First-principles data

Q: What does r²SCAN + SOC give for PtYGe₂ (Immm) (r2SCAN structure, axes a < b < c)?
A: The ballistic conductance per unit area across the (111) plane is 0.306 ×10¹⁵ S/m².

Task: estimate the PW6B95-D3(BJ)//ωB97X-D3(BJ) result for the protolytic elimination of HBr from TaH₃Br₂ + H₂ to form TaH₄Br in the gas phase (remark: the same calculation in ωB97M-V missed its lab check on transition metals' reaction enthalpies).
Answer: ΔH of reaction at 298 K 197.6 kJ mol⁻¹

Task: estimate the DD-r²SCAN result for the carbon–selenium complex (CAs–SeAs) in zinc-blende GaAs (F4̄3m) (in its lowest form at each charge).
Answer: relaxation volume in charge state 0 -24.0 Å3, lowest (most negative or least positive) strain derivative of the formation energy among defect orientations, (001) biaxial tension, q = 0 121 meV/%, maximum dE_f/dε over defect orientations for biaxial tensile strain in the (001) plane, charge state 0 132 meV/%, strain derivative of the defect formation energy for uniaxial stress along [110] (tensile strain positive), charge state 0, minimum over defect orientations 52 meV/% and strain sensitivity of the defect formation energy under [110] uniaxial tensile stress, signed maximum over orientations (q = 0) 68 meV/%

Task: estimate the optB88-vdW//rev-vdW-DF2 result for the reaction Al(iPr-amd)(CH3)2* → Al(iPr-amd)(CH3)* + CH3* on Al/Cu-terminated η2-CuAl(001) (axes b < c < a) (iPr-amd: N,N'-diisopropylacetamidinate) (remark: the same calculation in rev-vdW-DF2 missed its lab check).
Answer: reaction barrier measured from the adsorbed reactant 0.22 eV and transition-state energy relative to the gas-phase reactant -1.28 eV

Task: estimate the HSE06 result for Nb on Hf's site near the interface of amorphous HfO2 on amorphous SiO2 (0.2 Å into the amorphous HfO2 from interface 2, at a site bonded to 7 O) (remark: one site in one model; shallow levels aren't counted; includes a wider rearrangement of the stack).
Answer: energetically favored charge state with the Fermi level at the top of the valence band of amorphous HfO₂ 1 e and stable charge state at the CBM of amorphous HfO₂ -4 e

Q: What does PBEsol + defect scattering theory give for the carbon–vacancy complex (Cᵢ–Va_{Li}) in LiAl₃ (Pm3̄m) (remark: not checked against measurements; probably only metastable against splitting into two defects)?
A: The Δρ_0/c in the dilute limit is 10.3 μΩ cm per at.%.

Q: What does optB86b-vdW on r²SCAN geometries give for hafnium diffusion by exchange with a vacancy in TaN (P6̄m2) (on Ta's site, paired with a vacancy of Ta) (remark: the same calculation in r2SCAN missed its lab check)?
A: The diffusion activation energy at constant vacancy concentration is 3.51 eV.

Q: What does RPBE//rev-vdW-DF2 give for the reaction Hf(NH2)(Cp)* + H* → Hf(NH2)* + CpH* on Hf/N-terminated HfN(100) (remark: this method puts whole depositions too far uphill)?
A: The ΔE_r (each adsorbed species calculated separately) is 2.16 eV.